Computed values

Compound	Symmetry	Case	Method	Remark	Result
MgRu2Al3	P4/mmm	Ca substituting for Mg, 1 in 9	r²SCAN	doubtful	density of states within about 0.4 eV of the Fermi level 0.243 states/eV per atom
Y3InS	Cmcm	P substituting for S, 1 in 6	HISS	-	density of states within about 0.4 eV of the Fermi level 0.564 states/eV per atom
TaSi2	P3212	Fe substituting for Ta, 1 in 9	HSE06	-	density of states within about 0.4 eV of the Fermi level 0.216 states/eV per atom
TaRh2Ga intermetallic	#123	neutral Rh(Ta) defect, 32-atom supercell	r2SCAN+SOC	-	density of states within about 0.4 eV of the Fermi level 0.464 states/eV per atom
Sc2CoRuC4	P-4m2	-	r2SCAN+rVV10	-	density of states within about 0.4 eV of the Fermi level 0.486 states/eV per atom; energy of mixing from ScRuC2 and ScCoC2 in the P4/nmm structure -8.843 meV/atom
W3TaS3Se5	#1	-	HSE06+D3(BJ)	-	density of states within about 0.4 eV of the Fermi level 0.227 states/eV per atom
copper manganese oxide (Cu6MnO8)	#139	Li(Cu) defect, substitution level 1/12	r2SCAN+rVV10	doubtful: the run may have ended in a false, metastable or unconverged electronic or spin state	density of states within about 0.4 eV of the Fermi level 0.334 states/eV per atom; spin polarisation near the Fermi level 15.67 %; net spin moment of the cell 10.43 μB
Y3Ni2Zn	P4/mmm	neutral Y vacancy (next to 8 Ni and 6 Y), 24-atom cell	PBEsol	-	density of states within about 0.4 eV of the Fermi level 0.702 states/eV per atom
Pt2TiS2Se4	#164	I(Se) defect (site 1 of 2), substitution level 1/16	HSE06+D3(BJ)	-	density of states within about 0.4 eV of the Fermi level 0.340 states/eV per atom
Pt3Ni	Pmmm	Co substituting for Ni, 1 in 8	BEEF-vdW	-	density of states within about 0.4 eV of the Fermi level 1.429 states/eV per atom; spin polarisation near the Fermi level -25.85 %; net spin moment of the cell 14.15 μB; largest spin moment on one atom 1.987 μB
TaMo3S4Te4	Pm	-	HSE06	-	density of states within about 0.4 eV of the Fermi level 0.231 states/eV per atom
titanium platinum selenide (TiPt3Se8)	#164	neutral Se(Pt) defect (site 2 of 2), 36-atom supercell	GFN1-xTB (tight binding)	-	density of states within about 0.4 eV of the Fermi level 0.698 states/eV per atom
Cu2SnS3	Cm	-	OFR2	-	density of states within about 0.4 eV of the Fermi level 0.125 states/eV per atom
Nb3Se4	P63/m	-	GFN1-xTB (tight binding)	-	density of states within about 0.4 eV of the Fermi level 0.986 states/eV per atom
titanium tantalum nitride (Ti5Ta3N4)	#99	Zr(Ti) defect (site 1 of 5), substitution level 1/20	PBEsol	-	density of states within about 0.4 eV of the Fermi level 0.741 states/eV per atom
titanium rhodium arsenide (TiRh5As)	#123	neutral Va(As) defect, 28-atom supercell	vdW-DF3-opt2	-	density of states within about 0.4 eV of the Fermi level 0.954 states/eV per atom
Co2Cu3Al2 intermetallic	#12	-	MGGAC	-	density of states within about 0.4 eV of the Fermi level 0.555 states/eV per atom
PdNiCuSn intermetallic	#47	-	LDA	-	density of states within about 0.4 eV of the Fermi level 0.449 states/eV per atom
Sc4Ru2NiGa intermetallic	#166	-	PBEsol	-	density of states within about 0.4 eV of the Fermi level 0.547 states/eV per atom
scandium hafnium nitride (ScHf3N2)	#164	neutral N(i) defect, 36-atom supercell	PBEsol	-	density of states within about 0.4 eV of the Fermi level 0.601 states/eV per atom
Mg4Ag4Zn7Ga	C2/m	close pair	r²SCAN	-	density of states within about 0.4 eV of the Fermi level 0.277 states/eV per atom
WCo2Ni intermetallic	#123	Ag(Ni) defect, substitution level 1/8	rev-vdW-DF2	doubtful: the average over energy may be far from the value at the Fermi level itself, and can even change the other way	density of states within about 0.4 eV of the Fermi level 0.917 states/eV per atom
BaMg4In8 intermetallic	#12	neutral Va(In) defect (site 1 of 4), 26-atom supercell	optB88-vdW	-	density of states within about 0.4 eV of the Fermi level 0.426 states/eV per atom
ZnTi3C2 MAX phase	-	-	GAM	-	density of states within about 0.4 eV of the Fermi level 0.519 states/eV per atom
Mg2RuPt9 intermetallic	#123	Ag(Pt) defect (site 3 of 4), substitution level 1/18	PBEsol	-	density of states within about 0.4 eV of the Fermi level 0.934 states/eV per atom
TiV2Ir	F-43m	-	r²SCAN	-	density of states within about 0.4 eV of the Fermi level 0.824 states/eV per atom
Sr3Pd7In2 intermetallic	#166	Na(Sr) defect (20-fold site), substitution level 1/12	PBEsol	-	density of states within about 0.4 eV of the Fermi level 0.428 states/eV per atom
HfTi5Nb2N8	I4/mmm	Fe substituting for Ti (site 1 of 2), 20% Fe	HSE06	doubtful	density of states within about 0.4 eV of the Fermi level 0.326 states/eV per atom; spin polarisation near the Fermi level 0.72 %; net spin moment of the cell 3.56 μB; largest spin moment on one atom 3.438 μB
Hf2STe3	#6	As(Te) defect (site 2 of 3), substitution level 1/12	HSE03	-	density of states within about 0.4 eV of the Fermi level 0.179 states/eV per atom
lanthanum platinum tin phosphide (LaPt2SnP)	#67	-	mBEEF	doubtful: the average over energy may be far from the value at the Fermi level itself, and can even change the other way	density of states within about 0.4 eV of the Fermi level 0.467 states/eV per atom
Pd6AgBi	P4/mmm	neutral Ag-on-Bi antisite, 32-atom cell	r2SCAN+SOC	-	density of states within about 0.4 eV of the Fermi level 0.807 states/eV per atom
MgPd5Ga2	I4/mmm	neutral Mg-on-Ga antisite, 32-atom cell	HSE06	-	density of states within about 0.4 eV of the Fermi level 0.197 states/eV per atom